First-principles data

bare Ru(0001), band of the bend of CH bonded to two C and O (2 modes per cell) at the reacting site after the step AlMe2(OiPr) → AlMe(OiPr)* + Me*, 1.0 nm² cell by PBEsol (remark: not checked against measurements; the product may have lower forms) => I$_{IR}$ per cell (E ⊥ surface) 2.5 km/mol
SnF4(001), reaction Sn* + F* + HBr(g) → SnBr* + HF(g) at a top Sn atom (originally bonded to 6 F), 1.65 nm² cell by RPBE//r²SCAN+rVV10 (remark: not checked against measurements) => reaction energy of the ligand's uptake -0.37 eV
rutile SnO$_{2}$ [No. 136], point defect Pd$_{\mathrm{Sn}}$, net spin moment: 0 μB for charge 0, 1 μB for charge -1 by DD-r²SCAN + one-dimensional multiphonon theory with HSE06 coupling (remark: the carrier changes its orbital on the way; from an extrapolated curve; such values missed their lab check badly, and real capture can be far faster) => electron capture cross-section σ$_{n}$ at 300 K via direct multiphonon emission, defect charge q = 0 before capture 1.2e-15 cm²
AlN(10-10), with one NH2 on each top Al and one H on each top N, surface N atom (bonded to Al, and to Ti of the adsorbate; accepting an H bond from N; 0.1 Å below the adsorbate-free surface's top heavy atom) beside the adsorbed product of the step N-H* + TiCl4 → N-TiCl3* + HCl, coverage 1.08 per nm² by PBEsol ΔSCF on r²SCAN+rVV10 geometries (remark: its lab check passed, but had no case like this; the product may have lower forms) => binding energy E$_{b}$ of the nitrogen 1s level with respect to the vacuum level of the surface without adsorbates (calibrated to one measured line) 399.47 eV, N 1s binding energy shift relative to the substrate peak -1.48 eV
a single Nb adatom on bare C54-TiSi2(001), including any reaction with the surface by PBEsol (remark: the same calculation in r2SCAN+rVV10 missed its lab check; may include a change of the surface itself; it reacts with the surface, and a lower structure may well be missing; the program warned about an electronic state; the thin slab distorts; the surface is metastable, as it has a lower form) => E$_{b}$ = E$_{slab}$ + E$_{atom}$ − E$_{slab}$+atom 8.69 eV
amorphous form of In$_{2}$O$_{3}$, O atom (bonded to 4 In; 3.92 Å from the defect) at an O vacancy holding two H (charge +2; as one H on metal and a hydroxyl; the missing O was bonded to 4 In; nearest metals In at 2.1 Å, In at 2.1 Å, In at 2.4 Å, In at 2.6 Å and In at 3.5 Å) by HSE06 on r²SCAN geometries (remark: such values missed their lab check; a learned potential made the glass) => electric quadrupole coupling constant C_Q of the O-17 nucleus -1.85 MHz
bare a-InGaZnO$_{4}$, band of the rock of CH3 bonded to Al (the 2nd highest in wavenumber of 4 such; one mode per cell) at the reacting site before the step AlMe2* → AlMe* + Me* (earlier: AlMe3 monomer dissociates at its bond to Me), cell area 1.2 nm² by r²SCAN+rVV10 (remark: such values missed their lab check in r2SCAN+rVV10; one small patch, and a learned potential made the glass) => harmonic vibrational frequency 680 cm⁻¹, harmonic wavenumber after deuteration (H → D) 563 cm⁻¹
α-Al$_{2}$O$_{3}$, point defect Cu$_{\mathrm{i}}$, overall spin moment 1 μB when the defect charge is 0, 0 μB when it is -1, metastable arrangement when it is -1 by DD-r²SCAN (remark: one charge is never the lowest (negative U); one vibration describes it poorly; such values missed their lab check) => S (q = 0, from the q = -1 geometry) 69, ħω_eff, charge state q = 0, along the 0/-1 configuration coordinate 22 meV, S (q = -1, from the q = 0 geometry) 56, ħω_eff, charge state q = -1, along the 0/-1 configuration coordinate 21 meV, spectral width of the emission at T = 0 K (h⁺ capture, initial q = -1) 0.58 eV